Computed values

Ag at the (11-21)[1-100] symmetric tilt grain boundary in hcp Ru, substituting for Ru 1.9 Å from the boundary plane, one solute atom per 0.84 nm²; r2SCAN (remark: this method missed its lab check); E_seg relative to a substitutional site in bulk Ru (negative if bound): -0.34 eV